## vacancy on the C sublattice near the nitrided SiO₂/4H-SiC interface on the polar faces, 3.8 Å into the 4H-SiC from interface 1, the Si face, (0001), of 4H-SiC against nitrided SiO2, at a site bonded to 4 Si, Fermi level at the VBM of 4H-SiC, against graphite
HSE06 results
remark: one site in one model; not checked against measurements
formation energy (charge +2): 1.73 eV
formation energy (charge +1): 3.17 eV
formation energy (charge 0): 4.76 eV
formation energy (charge -1): 7.43 eV
formation energy (charge -2): 9.92 eV

## initially bare monoclinic HfO2(-111), after adding 5.3 HF per nm², one impact of a neutral 25 eV Ar atom, perpendicular impact, aimed 1.68 Å laterally from a H atom lying 0.8 Å beneath the top and 1.51 Å from an O atom 1.7 Å beneath the top, 0 K slab
r²SCAN molecular dynamics results
remark: not checked against measurements; one trajectory, not a mean
exit angle of the reflected Ar (from the normal): 23 degrees
scattering angle of the reflected Ar (from its incident direction): 157 degrees

## decomposition of adsorbed Si₃H₈ to adsorbed SiH₃SiH₂SiH₂ and adsorbed H on silicon-terminated Mo₃Si(110) with 8.9 preadsorbed silicon atoms per square nanometer, 1.35 nm² surface supercell
r²SCAN+rVV10//rev-vdW-DF2 results
remark: not checked against measurements
reaction energy (each species adsorbed separately): -1.10 eV

## 4H-SiC, vanadium-on-Si substitution paired with a H interstitial, at a hexagonal (h) Si lattice site, total spin moment 2 μB in the 0 charge state and 1 μB in the -1 charge state, a metastable rather than ground state in the 0 charge state
r2SCAN results
remark: a lower electronic state was found; one vibration describes it poorly; such values missed their lab check
Huang Rhys factor (charge 0, from the geometry of charge -1): 16
effective phonon energy (charge 0, along the 0/-1 configuration coordinate): 83 meV
effective phonon energy (charge -1, along the 0/-1 configuration coordinate): 92 meV

## beryllium in place of an tungsten atom in amorphous W₅₀Si₂₀N₃₀, mean value over the sites sampled
r2SCAN results
remark: not checked against measurements; a learned potential made the glass
substitution energy (against bulk Be and bulk W): 0.14 eV

## solute Mg at the Σ11 (113) [11̄0] symmetric tilt boundary of a bcc Mo bicrystal, dopant on Mo site, 1.01 dopant atoms/nm²
PBEsol + Landauer transport results
remark: the same calculation in r2SCAN missed its lab check on pure metals' clean boundaries; may not be converged; the boundary changed form in its last relaxation
specific resistance added to the clean boundary's: 0.032 fΩ m²
specific resistance: 0.848 fΩ m²
mean electron reflection probability: 51.7 %
Landauer conductance per area: 0.6090 ×10¹⁵ S/m²

## amorphous indium zinc oxide with an atomic In:Zn ratio of 1:5, Zn atom (neighbours O at 1.95, 2.02 and 2.05 Å; H at 1.62 Å; nearest metal Zn at 3.09 Å; 1.62 Å from the defect) at two interstitial H from a split H2 (charge 0; as one H on metal and a hydroxyl; the metals nearest to either H are Zn at 1.6 Å, Zn at 2.4 Å, Zn at 2.5 Å, In at 2.6 Å and In at 2.7 Å)
LAK on r²SCAN geometries results
remark: such values missed their lab check; a learned potential made the glass; includes a lasting rearrangement of the glass
quadrupole coupling C_Q of ⁶⁷Zn: -23.7 MHz
field-gradient asymmetry η: 0.86

## InAl₃P₄ (#215), Ru interstitial, chemically ordered alloy
HSE06 results
remark: a lower state may be missing; this method missed its lab check
highest stable charge: 2 e

## atomic Cl adsorbate on the Si termination of TaSi₂(101̄2) after preadsorption of N(CH₃)₂ to a surface density of 3.9 per nm², 1.53 nm² surface supercell
optB88-vdW//rev-vdW-DF2 results
remark: the same calculation in rev-vdW-DF2 missed its lab check on clean surfaces
adsorption energy (negative if bound): -3.44 eV
change in adsorption energy from the clean surface (positive if weaker): 0.12 eV

## bare wurtzite ZnO(10-10), reaction SiH2(NEt2)2 → SiH2(NEt2)* + NEt2* (dissociative adsorption), 1.34 nm² cell
r²SCAN+rVV10 results
remark: crowded by its periodic images; the saddle may be that of another motion
Si-O distance at the transition state (a bond that the reaction forms): 1.64 Å
N-Zn distance at the transition state (a bond that the reaction forms): 1.95 Å
Si-N distance at the transition state (a bond that the reaction breaks): 2.88 Å
lower bound on the transition state's imaginary frequency: 45 cm-1

## ScAl (#221), Be diffusion by exchange with a vacancy, substitutional on the Sc site, paired with V_Sc
PBEsol on r²SCAN geometries results
remark: not checked against measurements; the whole cell distorts, so it may depend on the cell's size; an upper bound; activation energies built on it missed their lab check
migration barrier (in all three dimensions): 1.62 eV
top of the highest hop in which the guest moves (above the lowest guest-vacancy pair): 1.29 eV

## H-covered AlN(0001)-2×2 with N adatoms, neutral As atom on N's site, 1.00 nm² cell
r²SCAN+rVV10 results
remark: includes a rearrangement of the surface
change in the cell's outward dipole (with As in an adatom's place, from the slab with As in the sixth atomic layer): -0.29 e Å
change in the cell's outward dipole (with As in the second atomic layer, from the slab with As in the sixth atomic layer): -0.12 e Å
change in the cell's outward dipole (with As in the fourth atomic layer, from the slab with As in the sixth atomic layer): -0.01 e Å

## oxidative attack of aqueous ClO⁻ on the Ge–Si bond of the GeH(SiH₃)(OH)–SiH₃ cluster model of SiGe, 3 extra explicit H2O, [etchant] = 1 M, multistep oxidation pathway
ωB97M-V/SMD//B3LYP-D4 results
remark: this method missed its lab check; the change with temperature is unreliable; only the oxidant's O transfer was searched, and its Cl transfer may be much faster; ωB97M-V's barriers for Ge and SiGe are far above those from measured etch rates
Gibbs energy barrier at 80 °C (largest rise from the reactants or any minimum reached first): 56.3 kJ/mol
log10 of the Eyring rate per bond in s⁻¹ (80 °C, 1 mol/L of etchant): 4.5

## O vacancy with added S near the interface of amorphous Al₂O₃ on β-Ga₂O₃(2̄01), 1.1 Å from interface 1 on the amorphous Al₂O₃ side
TASK results
remark: one site in one model; the glass itself may hold the carrier; the passivant doesn't stay bonded at the defect; includes a wider rearrangement of the stack; the same calculation in HSE06 missed its lab check
transition level above valence band of β-Ga2O3 (+4/+2): 0.79 eV

## alpha-Al₂O₃, Cl-on-O substitution paired with the O self-interstitial, charge 0, spin 1/2, about C1 symmetry, nucleus: O with 3 Al at 1.81 to 1.98 Å and 1 O at 1.86 Å, part of the defect, 1.86 Å from the atom with the most spin
r²SCAN on HSE06 geometries results
remark: this charge is never the stable one; in a test radical the isotropic part was over 25% off the all-electron value
isotropic ¹⁷O hyperfine coupling a: -91.9 MHz
axial ¹⁷O hyperfine coupling b (A∥ = a + 2b): -80.7 MHz

## amorphous oxide with a metal composition of In:Ga:Zn = 1:2:1, O atom (bonded to 2 In and 2 Ga; 3.36 Å from the defect) at an O vacancy with one H 3.9 Å away (charge -1; as H on metal; the missing O was bonded to 1 In and 2 Ga; the metals nearest to the vacant site are In at 1.4 Å, Ga at 1.7 Å, Zn at 2.2 Å, Ga at 2.8 Å and Zn at 3.6 Å)
HSE06 on r²SCAN geometries results
remark: such values missed their lab check; a learned potential made the glass; metals trap two of the electrons, and in HSE06 such forms are almost never as stable as charge +1
quadrupole coupling C_Q of ¹⁷O: 2.25 MHz